Boltzmann equation in r²SCAN predicts that Ba3BN3 (P212121) (temperature: 300) has a mean relative phonon linewidth at 300 K (BTE, r2SCAN) of 23.92 %.
Boltzmann equation in r²SCAN+rVV10 predicts that Zn₇CoTe₈ (Pmm2) has a mean relative phonon linewidth at 300 K (BTE, r2SCAN) of 0.98 %.
Boltzmann equation in r²SCAN predicts that LuTaP₂ (P6₃/mmc) (temperature: 300) has a mean relative phonon linewidth at 300 K (BTE, r2SCAN) of 0.17 % and a proportion of κ_L due to wave-like phonon tunnelling at 300 K (Boltzmann equation, r2SCAN) of 0.15 %.
Boltzmann equation in r²SCAN gives cesium orthophosphate (Pnma) (temperature: 300) a mean relative phonon linewidth at 300 K (BTE, r2SCAN) of 21.40 %.
Boltzmann equation in r²SCAN gives K₂SrBeI₄Br₂ (Cmc2₁) a mean relative phonon linewidth at 300 K (BTE, r2SCAN) of 11.02 %.
Boltzmann equation in r²SCAN gives Be₂MoO₄ (Pnma) (temperature: 300) a mean relative phonon linewidth at 300 K (BTE, r2SCAN) of 2.86 % and a proportion of κ_L due to wave-like phonon tunnelling at 300 K (Boltzmann equation, r2SCAN) of 9.18 %.
Boltzmann equation in r²SCAN gives Cs5SnP3 (Pnma) (temperature: 300) a mean relative phonon linewidth at 300 K (BTE, r2SCAN) of 9.60 %.
Boltzmann equation in r²SCAN+rVV10 predicts that LiYSnTe3 (Imm2) (temperature: 300) has a mean relative phonon linewidth at 300 K (BTE, r2SCAN) of 19.65 %.
Boltzmann equation in r²SCAN gives Pb₃Sb₄O₉ (R3) (temperature: 300) a mean relative phonon linewidth at 300 K (BTE, r2SCAN) of 8.42 %.
Boltzmann equation in r²SCAN predicts that Zn₂CoO₃ (Imm2) (temperature: 300) has a mean relative phonon linewidth at 300 K (BTE, r2SCAN) of 0.60 % and a proportion of κ_L due to wave-like phonon tunnelling at 300 K (Boltzmann equation, r2SCAN) of 1.00 %.
Boltzmann equation in r²SCAN gives CaLa₂C₆ (P2₁/c) (temperature: 300) a mean relative phonon linewidth at 300 K (BTE, r2SCAN) of 10.98 %.
Boltzmann equation in r²SCAN gives cubic gadolinium sesquioxide (temperature: 300) a mean relative phonon linewidth at 300 K (BTE, r2SCAN) of 1.53 %.